DFT results

Formula & Space group & Case & Method & Remark & Result \\
\hline
P substituting for Ru at the Σ3 (112)[1-10] symmetric tilt grain boundary in CsCl-type RuAl & - & 1.15 solute atoms per nm² & PBEsol & not checked against measurements & segregation energy from the same sort of site in bulk RuAl (negative if bound) at the most stable site -0.97 eV \\
La at the Σ7 (321)[-111] symmetric tilt grain boundary in bcc Mo & - & one solute atom per 0.93 nm² & r2SCAN & not checked against measurements & surface binding energy of the solute relative to a substitutional site in bulk Mo, negative for binding, at the most stable site on either fracture surface -5.21 eV \\
hexagonal osmium & P63/mmc & substitutional Y solute on the Os site at the (0001) deformation fault (I2) & r2SCAN & this method missed its lab check & Δγ per 1% of sites (dilute random solution estimate) -60.8 mJ/m² \\
SiH2CH3/TaSi2(10-12) (Si termination, CH3 precoverage 7.9 nm⁻²) & - & supercell area of 1.53 nm² & rev-vdW-DF2 & the surface itself rearranges; the layer rearranges into a higher form than its reference, and a lower one may exist; an adsorbed state may be short-lived; the layer has a lower arrangement that the search missed & adsorbate net charge from Bader charge analysis -0.22 e; work function change upon adsorption, ΔΦ -0.11 eV; highest adsorbate normal-mode frequency (harmonic approximation) 3064 cm^-1 \\
In-Ga-Zn oxide (amorphous, 2:1:3 metal atomic ratio) & - & O atom (bonded to 1 In, 2 Ga and 1 Zn; 3.25 Å from the defect) at interstitial H (charge +1; as a hydroxyl; nearest metals In at 2.5 Å, In at 2.6 Å, Ga at 2.6 Å, Zn at 2.7 Å and In at 2.7 Å) & HSE06 on r2SCAN geometries & such values missed their lab check; a learned potential made the glass & ¹⁷O quadrupolar coupling constant C_Q -2.54 MHz \\
tetragonal Nb4N3 & I4/mmm & interstitial Mn (Mn_{i}) diffusion & RPBE on r2SCAN geometries & not checked against measurements; a lower path may be missing & 3D migration barrier 2.25 eV; dissolution energy of Mn at the rate-limiting saddle point (reference: bulk manganese) 6.19 eV \\
HfO2 & Pca21 & Ti on Hf's site next to Zr on Hf's site, charge -2, spin 1, about C1 symmetry, nucleus: Hf with 7 O at 2.06 to 2.23 Å, 3.38 Å from the atom with the most spin & PBEsol on HSE06 geometries & hardly checked against measurements for such a metal; the electron may be partly the host's own; the isotropic part lacks core polarization & isotropic hyperfine coupling constant of ¹⁷⁷Hf 4.44 MHz; axial part (A∥ − A_iso)/2 of the ¹⁷⁷Hf hyperfine tensor -0.28 MHz \\
V_O filled by one H in amorphous In-La-O, In:La = 5:1 & - & averaged over sites & HSE06 & a learned potential made the glass; not checked against measurements; in r2SCAN it would probably ionise first at some sites & lowest activation energy for one-step transfer of H from metal to oxygen forming OH, charge +1 1.26 eV; smallest activation energy for an elementary H jump between metal cations, charge state +1 2.28 eV \\
BN & F-43m & Be on B's site next to C on B's site, in its lowest form at each charge & HSE06 & the pair may not be bound; not checked against measurements & ΔEf (q = -2, EF = E_VBM) at a hydrostatic volume change ΔV/V0 = +1.5% -251 meV; formation enthalpy change of the defect in charge state -2 with uniaxial loading along [110] to -1% strain, preferred orientation, Fermi energy at the valence-band edge -85 meV; formation enthalpy change of the defect in charge state -2 with uniaxial loading along [110] to +1% strain, preferred orientation, Fermi energy at the valence-band edge -298 meV \\
α-gallia & R-3c & Li at the Ga position (Li_{Ga}) & DD-RSH-CAM & a further charge may be stable & highest stable charge state 3 e; minimum stable charge state -2 e \\
O vacancy with added H near the interface of Hf0.5Zr0.5O2/SiO2 on Si(001) & - & at 0.1 Å from interface 2 into a-Hf0.5Zr0.5O2 (first SiO2/a-Hf0.5Zr0.5O2 interface) & HISS & one site in one model; the defect moves or rebonds away from this site; includes a wider rearrangement of the stack; a lower structure may be missing; the passivant doesn't stay bonded at the defect; its depth differs with its charge; not checked against measurements & energy of the passivation reaction with respect to free H2 molecules, for a Fermi level at the center of the Si bandgap (negative values exothermic) 0.32 eV \\
metal-ferroelectric-metal stack of (111)-oriented Pca2_1 Hf0.5Zr0.5O2 and Rh(111) electrodes at zero bias & - & 6 cation planes thick, ordered alloy, fcc Rh strained to fit the film, abrupt single-domain model, polarization counted from cubic fluorite, with 1/2 N added for each outermost cation at its top interface & RPBE on r2SCAN+rVV10 geometries & not checked against measurements & average electron barrier of the two contacts, poled up minus poled down -0.17 eV; energy per unit area for upward polarization relative to downward -0.10 J/m² \\
bare β-Si3N4(0001) & - & W atom (in F3W; bonded to 3 F, and to 3 N of the surface) of the adsorbed product of the step WF5* → WF4* + F* (earlier: WF6 dissociates at its bond to F), coverage 0.67 per nm² & r2SCAN ΔSCF on r2SCAN+rVV10 geometries & not checked against measurements; the surface is metastable, as it has a lower form; the product may have lower forms; less sure for a transition metal in a compound & initial-state term of ΔEB(W 4f7/2) relative to W attached to 6 F in WF6 gas -2.06 eV \\
gas-phase dissociation MgCpPh → MgPh + Cp & - & - & PBE0-D3(BJ)//ωB97X-D3(BJ) & not checked against measurements & dissociation energy at 0 K 3.46 eV \\
InAl3P4 & P-43m & interstitial Mo, an ordered alloy & DD-RSH-CAM & a lower state may be missing; this method missed its lab check on levels & zero-phonon energy for hole capture at a centre of charge 0 1.39 eV; Franck–Condon relaxation energy on hole trapping by the 0 charge state 0.17 eV; mean phonon energy ħω for hole capture at q = 0 42 meV; Huang–Rhys factor (lower bound) for hole capture in the 0 charge state 4.2; classical barrier ΔEb for non-radiative hole capture in the 0 charge state 2.13 eV; PL peak position for radiative hole capture by the 0 charge state 1.22 eV \\
(101)-oriented α-cristobalite SiO2 with surface concentrations of 2.4 × 10¹⁴ OSi(CH3)3/cm² and 2.4 × 10¹⁴ OH/cm² & - & F atom (in a molecule with no bond to the surface; bonded to Cl) of intact adsorbed ClF3, surface coverage 0.61 nm⁻² & r2SCAN ΔSCF on r2SCAN+rVV10 geometries & not checked against measurements; one of several forms of this termination; at best metastable, as a reacted form is lower & initial-state part of the F 1s shift (relative to F bonded to Cl in gaseous ClF3, 1.61 Å from its heavy neighbour) -0.79 eV \\